Simulation summary

With r2SCAN+rVV10, we obtain for a gain peak (mostly the antisymmetric stretch of H bonded to B and Si) in the infrared difference spectrum (after less before, reacting groups only, field normal to the surface, 20 cm-1 line width) of the step B2H6(g) → BH3* + BH3(g) (at the two atoms of one dimer (bare Si and bare Ge)) on otherwise H-passivated Si(001)-(2×1) surface (2.4 nm² supercell) (remark: the product may have lower forms) an ω$_{harm}$ of 1332 cm⁻¹.
Calculations on the Ru$_{\mathrm{i}}$ defect in baddeleyite-type HfO$_{2}$ (charge +1, spin 1/2, about Ci symmetry, nucleus: Hf with 7 O at 2.07 to 2.26 Å and 1 Ru at 2.52 Å, 2.52 Å from the atom with the most spin, mean of 2 alike) with DD-PBE0 on HSE06 geometries (remark: hardly checked against measurements for such a metal; the isotropic part lacks core polarization) yield an isotropic hyperfine coupling constant of ¹⁷⁷Hf of -1.79 MHz and an axial part (A∥ − A$_{iso}$)/2 of the ¹⁷⁷Hf hyperfine tensor of 0.28 MHz.
Calculations on the Re$_{\mathrm{Si}}$ defect in sinoite (Si$_{2}$ON$_{2}$) with DD-RSH-CAM yield a zero-phonon line (ZPL) for electron capture at q = +1 of 4.52 eV, a Franck–Condon shift for electron capture at charge +1 of 0.83 eV, an average phonon energy for electron capture in charge state +1 of 114 meV, a lower bound on the HR factor for electron capture at charge +1 of 7.3, a classical activation energy for non-radiative electron capture by a centre of charge +1 of 4.08 eV and a luminescence peak if a centre of charge +1 captures an electron radiatively of 3.69 eV.
With ωB97M-V/C-PCM//B3LYP-D4, we obtain for Zr–O bond cleavage by HF in the zirconium silicate cluster model Zr(OH)$_{3}$-OSi(OH)$_{3}$ in aqueous solution (explicit solvation by 3 further H2O, 1 mol dm⁻³ etchant, mechanism in which the metal first coordinates the new ligand) (remark: this method missed its lab check; includes the metal's uptake of water; the metal may hold too few waters; forms with a further bridge, which can be much lower, were left out) a ΔG(separated reactants → product complex) at 25 °C of -80.8 kJ mol⁻¹.